Computed values

When ordered Sc$_{0.75}$In$_{0.25}$N (C2/m) (at 4.5 gigapascals) is calculated with PBE (remark: without LO-TO splitting), the highest optical phonon frequency at Γ is 613 cm-1. We ran SCAN on KInF$_4$ (I$\bar{4}$m2) and found that its calculated energy band gap is 4.82 eV. Experimentally, Bi4Ti3O12 (phase not stated) at ambient pressure has a band gap of 2.9 eV. We ran HSEsol on Bi4Ti3O12 (C2/m) (at 8 GPa) and found that its calculated energy band gap is 3.35 eV. When CoAl (R$\bar{3}$m) (spins antiparallel between neighbouring (10$\bar{1}$1) planes) is calculated with LDA, the magnetic moment is 0.00 Bohr magnetons per atom. When MgZnAl4O8 (Cm) (+1.5% biaxial strain in the (001) plane) is calculated with PBE, the average electron effective mass is 0.34 m0. We ran PBE on YSc$_2$InN$_4$ (P4mm) and found that its hole effective mass (harmonic mean over directions) is 0.385 m0, its Voigt–Reuss–Hill shear modulus is 110.7 GPa, its Young's modulus E in the Hill approximation is 271.9 GPa, its C$_{11}$ is 345.3 GPa and its C$_{12}$ is 65.62 GPa. As measured, unstrained HfS2 (CdI2 type, P-3m1) has a = 3.635 Å. As measured, unstrained HfS2 (hexagonal, P-3m1) has a density of 6.03 g/cm³ (theoretical density). We ran PBE+D3(BJ) on 1T-HfS2 (P-3m1) (-1% biaxial strain in the (0001) plane) and found that its a is 3.562 Å, its c is 5.776 Å, its ρ is 6.347 g/cm3, its avg. NN distance r$_{NN}$ is 2.528 Å, its shortest S–X distance (X in the first shell) is 2.528 Å and its distance from sulfur to the furthest atom in its first coordination sphere is 2.528 Å. When 2H-Si$_{0.5}$Ge$_{0.5}$ is calculated with PBEsol, the hole effective mass (harmonic mean over directions) is 0.171 m0, the Voigt–Reuss–Hill shear modulus is 57.24 GPa, the Young's modulus E in the Hill approximation is 139.1 GPa, the C$_{11}$ is 167.8 GPa and the C$_{12}$ is 45.42 GPa. When ordered Hg$_{0.5}$Zn$_{0.5}$S (P6$_3$mc) is calculated with GLLB-SC, the average electron effective mass is 0.12 m0. When MoReSe$_4$ (P$\bar{6}$m2) is calculated with r2SCAN+D3(BJ), the volume is 20.5 A^3/atom. When Mg$_4$TiN$_4$ (P$\bar{4}$3m) is calculated with HSEsol, the calculated energy band gap is 3.57 eV. We ran PW91 on Ni4AuCuSn2 (R-3m) and found that its calculated energy band gap is 0.00 eV. We ran r2SCAN on Bi$_2$TiCoO$_6$ (Fm$\bar{3}$m) and found that its DOS near E$_F$ (about ±0.2 eV) is 0.429 states/eV per atom, its DOS spin polarization near E$_F$ is -80.97 % and its largest local magnetic moment (spin contribution) is 2.735 μB. We ran PBE on Ta$_2$NbN$_3$ (P$\bar{3}$m1) and found that its volume is 11.0 A^3/atom. When CuNiSeTe (R3m) is calculated with PET-OMat-S (machine-learned potential) (remark: without LO-TO splitting), the highest optical phonon frequency at Γ is 185 cm-1. When CuSe (P63/mmc) is measured, the formation enthalpy is -39.5 kJ/mol (298 K). We ran PBE+D3(BJ) on CuSe (P4/nmm) and found that its enthalpy of formation is -0.03 eV/atom.